DFT results

When IrAgCu6 (P4/mmm) is calculated with DFT-r2SCAN, the formation enthalpy is 0.10 eV/atom.
When VNbC2 (R-3m) is calculated with RPA@r2SCAN, the formation enthalpy is -0.54 eV/atom.
We ran DFT-HSE06 on Zr4AlC2As (P-6m2) and found that its formation enthalpy is -0.97 eV/atom.
We ran r2SCAN+rVV10 on HfTa3C2As2 (P3m1, trigonal) (remark: doubtful: it includes the strain energy of another functional's geometry) and found that its formation enthalpy is -0.84 eV/atom.
When La2ScGa2 (Immm, orthorhombic) is calculated with DFT-r2SCAN, the formation enthalpy is -0.52 eV/atom.
When Ba2NaIn (Fm-3m) is calculated with r2SCAN+D4, the formation enthalpy is -0.28 eV/atom.
We ran MS0 on Hf6NbCr2In3 (Cmmm) and found that its formation enthalpy is -0.13 eV/atom.
When LuInAl2O6 (P-3m1, trigonal) is calculated with mBEEF, the formation enthalpy is -3.02 eV/atom.
We ran DFT-r2SCAN on MgV4GaC2 (P-6m2, hexagonal) and found that its formation enthalpy is -0.47 eV/atom.
When In4N3As (P3m1) is calculated with PET-OMat-S (machine-learned potential), the formation enthalpy is 0.11 eV/atom.
We ran DFT-HSE06 on TiRhGe (P-62m, hexagonal) (remark: doubtful: it includes the strain energy of another functional's geometry) and found that its formation enthalpy is -0.92 eV/atom.
When Zn2ZrO4 (Imma, orthorhombic) is calculated with DFT-PBEsol, the formation enthalpy is -2.27 eV/atom.
We ran DFT-r2SCAN on ordered CdTe0.25Se0.75 (Pm-3m, cubic) and found that its formation enthalpy is -0.56 eV/atom.
We ran DFT-PBEsol on HfPdGeSi (Pmn21) and found that its formation enthalpy is -0.47 eV/atom.
We ran DFT-r2SCAN on LiZrRhSn (F-43m) and found that its formation enthalpy is -0.84 eV/atom.
We ran r2SCAN+D3(BJ) on TiTa2V3N6 (P3m1, trigonal) and found that its formation enthalpy is -1.40 eV/atom.